DFT results

Compound  Space group  Functional  Remark  Result
Nb9Ir  C2/m  PET-OMat-S (machine-learned potential)  -  Hill shear modulus 38.86 GPa; VRH-averaged elastic modulus E 109.2 GPa; ν$_{H}$ 0.405; speed of sound (longitudinal, polycrystalline) 5.033 km/s; transverse wave speed c$_{T}$ in a polycrystalline solid 2.013 km/s; elastic-constant Debye temperature T$_{D}$ 260.0 K
Zr$_{2}$TiS$_{2}$Se$_{4}$  P3m1, no. 156  MACE-MPA-0 (machine-learned potential)  doubtful: it includes the strain energy of another functional's geometry  enthalpy of formation -1.30 eV atom⁻¹